DFT results

When a lead dopant on a tin site in orthorhombic Ga$_2$Sc$_5$Sn in Fmmm, no. 69 (1 out of 4) is calculated with DFT-r2SCAN, the average DOS within approximately ±0.4 eV of the Fermi level is 0.932 states/eV per atom.
When a sulfur dopant on a chlorine site in monoclinic Cl$_2$SiSr$_3$ in C2/m, no. 12 (1 out of 10) is calculated with PET-OMAD-S (machine-learned potential), the energy of substitution is -0.2 eV.
When a chromium dopant on a beryllium site in B3 BeSe (1 out of 27) is calculated with DFT-r2SCAN, the energy of substitution is 1.9 eV.
We ran DFT-PBEsol on a neutral europium antisite on the bismuth site in tetragonal Bi$_2$BrEuO$_4$ in P4/mmm, no. 123 (32-site supercell) and found that its average DOS within approximately ±0.4 eV of the Fermi level is 0.845 states/eV per atom, its DOS spin polarization near E$_F$ is 99.80 %, its net spin magnetisation per cell is 30 μB and its maximum site-projected spin moment is 6.203 μB.